Computed values

[r2SCAN with half a core hole] a-InGaZnO₄ (cooling rate 3 K/ps), O atom (of a hydroxyl; neighbours Ga at 2.04 Å (which has 5 O), Zn at 2.16 Å (5 O), In at 2.18 Å (6 O); H at 1.001 Å; 1.0 Å from the defect) at interstitial H (charge +1; as a hydroxyl; nearest metals Zn at 2.3 Å, Ga at 2.4 Å, Zn at 2.4 Å, In at 2.6 Å and Zn at 2.7 Å), 1 eV broadening, energy scale calibrated to ZnO's measured peak (remark: such values missed their lab check; a learned potential made the glass): rising-edge energy at 0.25 Mb in the O K-edge absorption spectrum = 533.91 eV, O K-edge XAS centroid (528–548 eV) = 540.28 eV, O K-edge XAS peak position (1st of 3 peaks) = 536.2 eV, position of the 2nd of 3 oxygen K-edge absorption peaks = 539.5 eV, O K-edge absorption peak energy (3rd of 3 peaks) = 541.6 eV
[r2SCAN with a full core hole] amorphous indium gallium zinc oxide with an atomic ratio of In:Ga:Zn = 1:4:1, O atom (neighbours Ga at 1.86 Å (which has 5 O), Ga at 1.88 Å (5 O), Ga at 1.91 Å (5 O)), defect-free, quenched sample 7, 1 eV broadening, energy scale calibrated to ZnO's measured peak (remark: such values missed their lab check; a learned potential made the glass): rising-edge energy at 0.25 Mb in the O K-edge absorption spectrum = 532.71 eV, O K-edge XAS centroid (528–548 eV) = 539.18 eV, O K-edge XAS peak position (1st of 2 peaks) = 535.2 eV, position of the 2nd of 2 oxygen K-edge absorption peaks = 542.1 eV
[r2SCAN with a full core hole] amorphous Ga-Zn oxide (Ga:Zn = 5:1), O atom (neighbours Ga at 1.82 Å (which has 4 O), Ga at 1.86 Å (3 O), Zn at 1.95 Å (3 O); 2.93 Å from the defect) at an O vacancy (charge 0; the missing O was bonded to 3 Ga; nearest metals Ga at 1.4 Å, Ga at 1.6 Å, Ga at 2.6 Å, Ga at 3.3 Å and Ga at 3.3 Å), 1 eV broadening, energy scale calibrated to ZnO's measured peak (remark: such values missed their lab check; a learned potential made the glass; includes a lasting rearrangement of the glass): rising-edge energy at 0.25 Mb in the O K-edge absorption spectrum = 532.71 eV, O K-edge XAS centroid (528–548 eV) = 538.81 eV, O K-edge XAS peak position (1st of 3 peaks) = 534.4 eV, position of the 2nd of 3 oxygen K-edge absorption peaks = 537.1 eV, O K-edge absorption peak energy (3rd of 3 peaks) = 541.6 eV
[r2SCAN with a full core hole] amorphous In-Ga oxide (In:Ga = 3:1), O atom (neighbours In at 2.14 Å (which has 4 O), In at 2.21 Å (6 O), In at 2.27 Å (5 O), In at 2.27 Å (6 O); 2.16 Å from the defect) at an O vacancy (charge +2; the missing O was bonded to 3 In and 1 Ga; nearest metals In at 2.1 Å, In at 2.2 Å, In at 2.6 Å, Ga at 2.6 Å and In at 3.6 Å), 1 eV broadening, energy scale calibrated to ZnO's measured peak (remark: such values missed their lab check; a learned potential made the glass): rising-edge energy at 0.25 Mb in the O K-edge absorption spectrum = 531.89 eV, O K-edge XAS centroid (528–548 eV) = 537.79 eV, O K-edge XAS peak position (1st of 2 peaks) = 533.6 eV, position of the 2nd of 2 oxygen K-edge absorption peaks = 537.0 eV
[LAK with a full core hole on r2SCAN geometries] amorphous indium gallium zinc oxide with an atomic ratio of In:Ga:Zn = 2:3:1, O atom (of a hydroxyl; neighbours Ga at 1.88 Å (which has 4 O), Ga at 1.95 Å (5 O); H at 1.011 Å; 1.01 Å from the defect) at interstitial H (charge +1; as a hydroxyl; nearest metals Ga at 2.3 Å, Ga at 2.5 Å, Ga at 2.5 Å, Ga at 2.9 Å and Zn at 3.0 Å), 1 eV broadening, energy scale calibrated to ZnO's measured peak (remark: such values missed their lab check; a learned potential made the glass; includes a lasting rearrangement of the glass): rising-edge energy at 0.25 Mb in the O K-edge absorption spectrum = 533.91 eV, O K-edge XAS centroid (528–548 eV) = 540.09 eV, O K-edge XAS peak position (1st of 3 peaks) = 534.9 eV, position of the 2nd of 3 oxygen K-edge absorption peaks = 538.7 eV, O K-edge absorption peak energy (3rd of 3 peaks) = 540.8 eV
[LAK with a full core hole on r2SCAN geometries] amorphous InGaO_x (In/Ga = 1/2), O atom (neighbours Ga at 1.81 Å (which has 4 O), Ga at 1.88 Å (5 O), In at 2.14 Å (6 O)), defect-free, quenched sample 6, 1 eV broadening, energy scale calibrated to ZnO's measured peak (remark: such values missed their lab check; a learned potential made the glass): rising-edge energy at 0.25 Mb in the O K-edge absorption spectrum = 532.43 eV, O K-edge XAS centroid (528–548 eV) = 539.05 eV, O K-edge XAS peak position (1st of 2 peaks) = 534.2 eV, position of the 2nd of 2 oxygen K-edge absorption peaks = 539.4 eV